Calculated properties

[TASK on r2SCAN geometries] P-4m2 phase of Si₃Ge with aluminum substituted for 0.694% of its silicon atoms (2.5×10²⁰ dopants per cm³), ordered alloy, periodic array of neutral dopants, site beside 2 Si and 2 Ge, at the undoped r2SCAN lattice, site symmetry mm2, no spin-orbit coupling (remark: not checked against measurements; another form is close in energy, and other methods may prefer it): band velocity renormalization v/v_undoped at the Fermi surface (corrected for Brillouin-zone folding) = 0.98, spectral weight of the band crossing E_F after unfolding = 94 %, proportion of the band's wavefunction weight on Al sites at E = E_F = 1.2 %, wavefunction weight of the undoped band on the replaced atom at k_F = 0.5 %
[HSE06 on r2SCAN geometries] Pb-doped Ge (Fd-3m, 6.8×10²⁰ cm⁻³, 1.56 at.% substitutional Pb), periodic arrangement of neutral dopant atoms, undoped bulk r2SCAN cell dimensions, without spin-orbit coupling, E_CBM evaluated at L (remark: not checked against measurements): CB velocity ratio (doped/undoped, corrected for zone folding, at the E_F expected for 1 e⁻ per dopant) = 1, fraction of spectral weight remaining in the unfolded conduction band at the one-electron-per-dopant filling level = 98 %, contribution of lead orbitals to the conduction band at the hypothetical Fermi surface for one electron per dopant = 1.2 %, site-projected conduction-band weight (replaced atom, before doping, at the level reached with one electron per dopant) = 1.6 %
[TASK on r2SCAN geometries] β polymorph of Ga₂O₃ (C2/m) with 6.3×10²⁰ hydrogen atoms per cm³ in place of 1.11% of its oxygen atoms, neutral impurity under periodic boundary conditions, site surrounded by 3 Ga (1 being tetrahedral), site-symmetry group m (C_s), cell held at the undoped r2SCAN lattice, without spin-orbit coupling (remark: not checked against measurements; another form is close in energy, and other methods may prefer it): band velocity renormalization v/v_undoped at the Fermi surface (corrected for Brillouin-zone folding) = 0.95, spectral weight of the band crossing E_F after unfolding = 94 %, proportion of the band's wavefunction weight on H sites at E = E_F = 0.3 %, wavefunction weight of the undoped band on the replaced atom at k_F = 0.5 %
[r2SCAN] As-site-doped InAs (F-43m) with 5.6×10²⁰ Si atoms per cm³ (3.12% of that sublattice), periodically repeated neutral impurity, at the pure host's r2SCAN+rVV10 lattice constants, SOC not included (remark: not checked against measurements): band velocity renormalization v/v_undoped at the Fermi surface (corrected for Brillouin-zone folding) = 1.01, spectral weight of the band crossing E_F after unfolding = 90 %, proportion of the band's wavefunction weight on Si sites at E = E_F = 4.8 %, wavefunction weight of the undoped band on the replaced atom at k_F = 2.3 %
[r2SCAN] Ge (Fd-3m) with Sn on 1.85% of the Ge sites (8.1×10²⁰ cm⁻³), periodic array of neutral dopants, at the undoped r2SCAN lattice, no spin-orbit coupling, conduction band edge taken at L (remark: not checked against measurements): CB velocity ratio (doped/undoped, corrected for zone folding, at the E_F expected for 1 e⁻ per dopant) = 1, fraction of spectral weight remaining in the unfolded conduction band at the one-electron-per-dopant filling level = 99 %, contribution of tin orbitals to the conduction band at the hypothetical Fermi surface for one electron per dopant = 1.5 %, site-projected conduction-band weight (replaced atom, before doping, at the level reached with one electron per dopant) = 1.9 %
[r2SCAN] 3C-SiC (F-43m) at a substitutional Bi doping level of 7.6×10²⁰/cm³ (1.56% of C sites), neutral dopants in a periodic supercell, undoped r2SCAN lattice parameters, without SOC (remark: not checked against measurements): band velocity renormalization v/v_undoped at the Fermi surface (corrected for Brillouin-zone folding) = 1.02, spectral weight of the band crossing E_F after unfolding = 77 %, proportion of the band's wavefunction weight on Bi sites at E = E_F = 3.7 %, wavefunction weight of the undoped band on the replaced atom at k_F = 0.4 %
[LAK on r2SCAN geometries] Si (Fd-3m) with Pb on 1.56% of the Si sites (7.7×10²⁰ cm⁻³), periodic array of neutral dopants, at the undoped r2SCAN lattice, no spin-orbit coupling (remark: not checked against measurements): CB velocity ratio (doped/undoped, corrected for zone folding, at the E_F expected for 1 e⁻ per dopant) = 1, fraction of spectral weight remaining in the unfolded conduction band at the one-electron-per-dopant filling level = 93 %, contribution of lead orbitals to the conduction band at the hypothetical Fermi surface for one electron per dopant = 2.7 %, site-projected conduction-band weight (replaced atom, before doping, at the level reached with one electron per dopant) = 1.6 %
[LAK on r2SCAN geometries] Ga-site-doped GaAs (F-43m) with 6.9×10²⁰ Be atoms per cm³ (3.12% of that sublattice), neutral dopants in a periodic supercell, undoped r2SCAN lattice parameters, without SOC (remark: not checked against measurements): band velocity renormalization v/v_undoped at the Fermi surface (corrected for Brillouin-zone folding) = 0.99, spectral weight of the band crossing E_F after unfolding = 99 %, proportion of the band's wavefunction weight on Be sites at E = E_F = 0.7 %, wavefunction weight of the undoped band on the replaced atom at k_F = 0.9 %
[r2SCAN] Ti-doped InGaZnO₄ (R3m, 6.25% of Ga sites, 7.7×10²⁰ cm⁻³), host crystal with unmixed Ga and Zn layers at its undoped r2SCAN lattice constants, regularly spaced neutral dopants, without spin-orbit effects (remark: not checked against measurements): band velocity renormalization v/v_undoped at the Fermi surface (corrected for Brillouin-zone folding) = 0.97, spectral weight of the band crossing E_F after unfolding = 97 %, proportion of the band's wavefunction weight on Ti sites at E = E_F = 1.1 %, wavefunction weight of the undoped band on the replaced atom at k_F = 1.0 %
[LAK on r2SCAN geometries] 4H-SiC (P63mc) with Al on 0.781% of the Si sites (3.8×10²⁰ cm⁻³), periodic array of neutral dopants, site beside 4 C (hexagonal), at the undoped r2SCAN lattice, site symmetry 3m, no spin-orbit coupling (remark: not checked against measurements; another form is close in energy, and other methods may prefer it; the mass is rough, as the band is strongly mixed): band velocity renormalization v/v_undoped at the Fermi surface (corrected for Brillouin-zone folding) = 0.95
[LAK on r2SCAN geometries] P-site-doped InP (F-43m) with 7.3×10²⁰ Se atoms per cm³ (3.7% of that sublattice), periodically repeated neutral impurity, at the pure host's r2SCAN+rVV10 lattice constants, SOC not included (remark: not checked against measurements): band velocity renormalization v/v_undoped at the Fermi surface (corrected for Brillouin-zone folding) = 0.98, spectral weight of the band crossing E_F after unfolding = 97 %, proportion of the band's wavefunction weight on Se sites at E = E_F = 3.8 %, wavefunction weight of the undoped band on the replaced atom at k_F = 1.4 %
[TASK on r2SCAN+rVV10 geometries] 2H-MoS₂:Nb (P63/mmc, [Nb] = 7.7×10²⁰ cm⁻³, 4.17% of Mo sites), layered bulk, neutral dopants in a periodic supercell, undoped r2SCAN+rVV10 lattice parameters, without SOC (remark: not checked against measurements): band velocity renormalization v/v_undoped at the Fermi surface (corrected for Brillouin-zone folding) = 0.97, spectral weight of the band crossing E_F after unfolding = 88 %, proportion of the band's wavefunction weight on Nb sites at E = E_F = 5.5 %, wavefunction weight of the undoped band on the replaced atom at k_F = 2.9 %
[HSE06 on r2SCAN geometries] Sr-substituted InGaZnO₄ (R3m, 25% of the Zn sublattice, 3.1×10²¹ cm⁻³), host crystal with unmixed Ga and Zn layers at its undoped r2SCAN lattice constants, regularly spaced neutral dopants, without spin-orbit effects (remark: not checked against measurements): CB velocity ratio (doped/undoped, corrected for zone folding, at the E_F expected for 1 e⁻ per dopant) = 1, fraction of spectral weight remaining in the unfolded conduction band at the one-electron-per-dopant filling level = 90 %, contribution of strontium orbitals to the conduction band at the hypothetical Fermi surface for one electron per dopant = 1.1 %, site-projected conduction-band weight (replaced atom, before doping, at the level reached with one electron per dopant) = 2.0 %
[LAK on r2SCAN+rVV10 geometries] 2H-MoTe₂:Nb (P63/mmc, [Nb] = 4.1×10²⁰ cm⁻³, 3.12% of Mo sites), layered bulk, neutral dopants in a periodic supercell, undoped r2SCAN+rVV10 lattice parameters, without SOC (remark: not checked against measurements): band velocity renormalization v/v_undoped at the Fermi surface (corrected for Brillouin-zone folding) = 0.99, spectral weight of the band crossing E_F after unfolding = 78 %, proportion of the band's wavefunction weight on Nb sites at E = E_F = 4.9 %, wavefunction weight of the undoped band on the replaced atom at k_F = 2.4 %
[LAK on r2SCAN geometries] GaN (P63mc) with Mg on 6.25% of the Ga sites (2.7×10²¹ cm⁻³), periodic array of neutral dopants, at the undoped r2SCAN lattice, no spin-orbit coupling (remark: not checked against measurements; the mass is rough, as the band is strongly mixed): band velocity renormalization v/v_undoped at the Fermi surface (corrected for Brillouin-zone folding) = 0.80
[TASK on r2SCAN geometries] Sb-doped Ge (Fd-3m, 3.4×10²⁰ cm⁻³, 0.781 at.% substitutional Sb), periodic arrangement of neutral dopant atoms, undoped bulk r2SCAN cell dimensions, without spin-orbit coupling, E_CBM evaluated at L (remark: not checked against measurements): band velocity renormalization v/v_undoped at the Fermi surface (corrected for Brillouin-zone folding) = 1, spectral weight of the band crossing E_F after unfolding = 99 %, proportion of the band's wavefunction weight on Sb sites at E = E_F = 2.1 %, wavefunction weight of the undoped band on the replaced atom at k_F = 0.8 %
[r2SCAN] 4H-SiC (P63mc) doped with tin to 3.0×10²¹ cm⁻³ (6.25% of the silicon sites), r2SCAN cell dimensions of the dopant-free crystal, periodic neutral dopants, h site 4-fold coordinated by C, local point group 3m, spin-orbit effects excluded (remark: not checked against measurements; another form is close in energy, and other methods may prefer it): CB velocity ratio (doped/undoped, corrected for zone folding, at the E_F expected for 1 e⁻ per dopant) = 0.96, fraction of spectral weight remaining in the unfolded conduction band at the one-electron-per-dopant filling level = 94 %, contribution of tin orbitals to the conduction band at the hypothetical Fermi surface for one electron per dopant = 3.4 %, site-projected conduction-band weight (replaced atom, before doping, at the level reached with one electron per dopant) = 4.6 %
[r2SCAN] SiGe (F-43m) with Bi on 3.12% of the Ge sites (7.3×10²⁰ cm⁻³), ordered alloy, periodic array of neutral dopants, at the undoped r2SCAN lattice, no spin-orbit coupling (remark: not checked against measurements): band velocity renormalization v/v_undoped at the Fermi surface (corrected for Brillouin-zone folding) = 1.02, spectral weight of the band crossing E_F after unfolding = 73 %, proportion of the band's wavefunction weight on Bi sites at E = E_F = 7.4 %, wavefunction weight of the undoped band on the replaced atom at k_F = 1.6 %
[HSE06 on r2SCAN geometries] Ge (Fd-3m) with Al on 1.56% of the Ge sites (6.8×10²⁰ cm⁻³), periodic array of neutral dopants, at the undoped r2SCAN lattice, no spin-orbit coupling, conduction band edge taken at L (remark: not checked against measurements): band velocity renormalization v/v_undoped at the Fermi surface (corrected for Brillouin-zone folding) = 1, spectral weight of the band crossing E_F after unfolding = 97 %, proportion of the band's wavefunction weight on Al sites at E = E_F = 1.6 %, wavefunction weight of the undoped band on the replaced atom at k_F = 1.6 %
[TASK on r2SCAN geometries] P-site-doped InP (F-43m) with 7.3×10²⁰ Ge atoms per cm³ (3.7% of that sublattice), periodically repeated neutral impurity, at the pure host's r2SCAN+rVV10 lattice constants, SOC not included (remark: not checked against measurements; the mass is rough, as the band is strongly mixed): band velocity renormalization v/v_undoped at the Fermi surface (corrected for Brillouin-zone folding) = 0.97
[TASK on r2SCAN geometries] In-site-doped InAs (F-43m) with 6.6×10²⁰ Si atoms per cm³ (3.7% of that sublattice), periodically repeated neutral impurity, at the pure host's r2SCAN+rVV10 lattice constants, SOC not included (remark: not checked against measurements): band velocity renormalization v/v_undoped at the Fermi surface (corrected for Brillouin-zone folding) = 0.93, spectral weight of the band crossing E_F after unfolding = 80 %, proportion of the band's wavefunction weight on Si sites at E = E_F = 4.4 %, wavefunction weight of the undoped band on the replaced atom at k_F = 2.1 %
[LAK on r2SCAN geometries] GaN (hexagonal, P63mc) with 2.78% Te occupancy on the N site (1.2×10²¹ cm⁻³), neutral dopants in a periodic supercell, undoped r2SCAN lattice parameters, without SOC (remark: not checked against measurements): band velocity renormalization v/v_undoped at the Fermi surface (corrected for Brillouin-zone folding) = 0.97, spectral weight of the band crossing E_F after unfolding = 85 %, proportion of the band's wavefunction weight on Te sites at E = E_F = 0.6 %, wavefunction weight of the undoped band on the replaced atom at k_F = 1.7 %
[TASK on r2SCAN geometries] Si (Fd-3m) with Sb on 0.463% of the Si sites (2.3×10²⁰ cm⁻³), periodic array of neutral dopants, at the undoped r2SCAN lattice, no spin-orbit coupling (remark: not checked against measurements): band velocity renormalization v/v_undoped at the Fermi surface (corrected for Brillouin-zone folding) = 0.97, spectral weight of the band crossing E_F after unfolding = 97 %, proportion of the band's wavefunction weight on Sb sites at E = E_F = 2.8 %, wavefunction weight of the undoped band on the replaced atom at k_F = 0.5 %
[r2SCAN] P-4m2 phase of Si₃Ge with carbon substituted for 2.08% of its germanium atoms (2.5×10²⁰ dopants per cm³), ordered alloy, neutral dopants in a periodic supercell, undoped r2SCAN lattice parameters, without SOC (remark: not checked against measurements): CB velocity ratio (doped/undoped, corrected for zone folding, at the E_F expected for 1 e⁻ per dopant) = 0.99, fraction of spectral weight remaining in the unfolded conduction band at the one-electron-per-dopant filling level = 98 %, contribution of carbon orbitals to the conduction band at the hypothetical Fermi surface for one electron per dopant = 0.8 %, site-projected conduction-band weight (replaced atom, before doping, at the level reached with one electron per dopant) = 0.9 %
[HSE06 on r2SCAN+rVV10 geometries] 2H-WS₂:N (P63/mmc, [N] = 7.7×10²⁰ cm⁻³, 2.08% of S sites), layered bulk, neutral dopants in a periodic supercell, undoped r2SCAN+rVV10 lattice parameters, without SOC (remark: not checked against measurements; its carriers are neither clearly free nor bound): band velocity relative to the undoped band's (corrected for the array's band folding, valence band, at the level that one hole per dopant would reach) = 0.93, spectral weight remaining in the unfolded VB where the Fermi level would lie for one hole per dopant = 55 %, share of the band on N (valence band, at the level that one hole per dopant would reach) = 11 %, share of the band on the replaced atom before doping (valence band, at the level that one hole per dopant would reach) = 0.6 %
[LAK on r2SCAN geometries] GaAs (F-43m) with Se on 6.25% of the As sites (1.4×10²¹ cm⁻³), periodic array of neutral dopants, at the undoped r2SCAN lattice, no spin-orbit coupling (remark: not checked against measurements): band velocity renormalization v/v_undoped at the Fermi surface (corrected for Brillouin-zone folding) = 0.97, spectral weight of the band crossing E_F after unfolding = 91 %, proportion of the band's wavefunction weight on Se sites at E = E_F = 5.2 %, wavefunction weight of the undoped band on the replaced atom at k_F = 2.4 %
[TASK on r2SCAN geometries] c-Ge (Fd-3m) containing 1.4×10²¹ C atoms per cm³ on lattice sites (3.12 at.%), periodic arrangement of neutral dopant atoms, undoped bulk r2SCAN cell dimensions, without spin-orbit coupling, E_CBM evaluated at L (remark: not checked against measurements): CB velocity ratio (doped/undoped, corrected for zone folding, at the E_F expected for 1 e⁻ per dopant) = 0.93, fraction of spectral weight remaining in the unfolded conduction band at the one-electron-per-dopant filling level = 71 %, contribution of carbon orbitals to the conduction band at the hypothetical Fermi surface for one electron per dopant = 6.3 %, site-projected conduction-band weight (replaced atom, before doping, at the level reached with one electron per dopant) = 3.1 %
[LAK on r2SCAN geometries] P-4m2 phase of Si₃Ge with tin substituted for 2.08% of its silicon atoms (7.5×10²⁰ dopants per cm³), ordered alloy, periodic array of neutral dopants, site beside 2 Si and 2 Ge, at the undoped r2SCAN lattice, site symmetry mm2, no spin-orbit coupling (remark: not checked against measurements; another form is close in energy, and other methods may prefer it): CB velocity ratio (doped/undoped, corrected for zone folding, at the E_F expected for 1 e⁻ per dopant) = 0.99, fraction of spectral weight remaining in the unfolded conduction band at the one-electron-per-dopant filling level = 99 %, contribution of tin orbitals to the conduction band at the hypothetical Fermi surface for one electron per dopant = 2.0 %, site-projected conduction-band weight (replaced atom, before doping, at the level reached with one electron per dopant) = 1.5 %
[HSE06 on r2SCAN geometries] P-4m2 phase of Si₃Ge with arsenic substituted for 6.25% of its germanium atoms (7.5×10²⁰ dopants per cm³), ordered alloy, neutral dopants in a periodic supercell, undoped r2SCAN lattice parameters, without SOC (remark: not checked against measurements): band velocity renormalization v/v_undoped at the Fermi surface (corrected for Brillouin-zone folding) = 1, spectral weight of the band crossing E_F after unfolding = 94 %, proportion of the band's wavefunction weight on As sites at E = E_F = 4.4 %, wavefunction weight of the undoped band on the replaced atom at k_F = 1.7 %
[HSE06 on r2SCAN geometries] hexagonal SiC (4H, P6₃mc) containing 7.6×10²⁰ Ga atoms/cm³ in place of 1.56% of the C atoms, r2SCAN cell dimensions of the dopant-free crystal, periodic neutral dopants, h site 4-fold coordinated by Si, local point group 3m, spin-orbit effects excluded (remark: not checked against measurements; another form is close in energy, and other methods may prefer it): band velocity relative to the undoped band's (corrected for the array's band folding, valence band, at the level that one hole per dopant would reach) = 0.93, spectral weight remaining in the unfolded VB where the Fermi level would lie for one hole per dopant = 79 %, share of the band on Ga (valence band, at the level that one hole per dopant would reach) = 0.6 %, share of the band on the replaced atom before doping (valence band, at the level that one hole per dopant would reach) = 1.2 %
[TASK on r2SCAN geometries] P42/mnm phase of SnO₂ in which tantalum substitutes for 2.08% of the tin atoms (5.7×10²⁰ dopants per cm³), neutral dopants in a periodic supercell, undoped r2SCAN lattice parameters, without SOC (remark: not checked against measurements): band velocity renormalization v/v_undoped at the Fermi surface (corrected for Brillouin-zone folding) = 0.98, spectral weight of the band crossing E_F after unfolding = 98 %, proportion of the band's wavefunction weight on Ta sites at E = E_F = 0.4 %, wavefunction weight of the undoped band on the replaced atom at k_F = 1.2 %
[r2SCAN] GaN (P63mc) with S on 1.39% of the N sites (6.1×10²⁰ cm⁻³), periodic array of neutral dopants, at the undoped r2SCAN lattice, no spin-orbit coupling (remark: not checked against measurements): band velocity renormalization v/v_undoped at the Fermi surface (corrected for Brillouin-zone folding) = 0.99, spectral weight of the band crossing E_F after unfolding = 98 %, proportion of the band's wavefunction weight on S sites at E = E_F = 0.5 %, wavefunction weight of the undoped band on the replaced atom at k_F = 0.9 %